First-principles data

Calculations on an O atom (bonded to 1 In and 3 Zn; 3.38 Å from the defect) at an O vacancy (charge +2; the missing O was bonded to 3 In and 1 Zn; nearest metals In at 2.3 Å, Zn at 2.5 Å, In at 2.7 Å, In at 3.2 Å and In at 3.3 Å) in amorphous In-Zn mixed oxide with a molar In-to-Zn ratio of 1:2 with LAK on r2SCAN geometries (remark: such values missed their lab check; a learned potential made the glass) yield a ¹⁷O quadrupole coupling C_Q (eQV_zz/h) of -1.66 MHz.
Calculations on a PKA on the N sublattice of Si$_3$N$_4$ (β-Si3N4 structure, on a threefold axis, bonded to 3 Si, 182-atom cell at 0 K, kicked along [-0.73 0.22 0.51 1], 40° from pointing at a bonded neighbour, on a line that passes 0.4 Å from the Si atom 4.3 Å ahead, one trajectory after a recoil of 15.7 eV) with r2SCAN molecular dynamics yield a PKA kinetic energy at t = 25.98 fs of 0.44 eV, a PKA kinetic energy at t = 40.13 fs of 0.74 eV, a PKA kinetic energy at t = 59.14 fs of 0.22 eV, a PKA kinetic energy at t = 88.28 fs of 0.05 eV, a PKA kinetic energy at t = 129.88 fs of 0.26 eV and a PKA kinetic energy at t = 196.11 fs of 0.08 eV.